Simulation summary

Co34LiBO36 [Pm]; r2SCAN+U; shear modulus: 36 GPa; Young's modulus of elasticity: 100 GPa
W10Pb9BaO40 [I-4]; r2SCAN meta-GGA; shear modulus: 26 GPa; Young's modulus of elasticity: 69 GPa
GaIn2N3 [Cmc2_1]; r2SCAN meta-GGA; shear modulus: 72 GPa; Young's modulus of elasticity: 187 GPa
Rh6AlAg24GdF48 [P1]; r2SCAN meta-GGA; shear modulus: 9 GPa; Young's modulus of elasticity: 24 GPa
In4K5I9 [I4/mmm]; r2SCAN+rVV10; shear modulus: 7 GPa; Young's modulus of elasticity: 17 GPa
GeIr2O6 [P-42_1m]; r2SCAN meta-GGA; shear modulus: 121 GPa; Young's modulus of elasticity: 316 GPa
RbLuO2 [P63/mmc]; r2SCAN meta-GGA; shear modulus: 55 GPa; Young's modulus of elasticity: 139 GPa
Sn2ZrMg2Se8 [P2_12_12_1]; r2SCAN meta-GGA; shear modulus: 20 GPa; Young's modulus of elasticity: 51 GPa
PdNi8 [I4/mmm]; r2SCAN meta-GGA; shear modulus: 99 GPa; Young's modulus of elasticity: 257 GPa
MgBi4S7 [C2/m]; r2SCAN+rVV10; shear modulus: 26 GPa; Young's modulus of elasticity: 66 GPa
Ca4Be3SeO4F12 [P1]; r2SCAN+rVV10; shear modulus: 37 GPa; Young's modulus of elasticity: 95 GPa
Sn10Au8OsMg8 [I-4m2]; DFT (PBEsol); shear modulus: 28 GPa; Young's modulus of elasticity: 75 GPa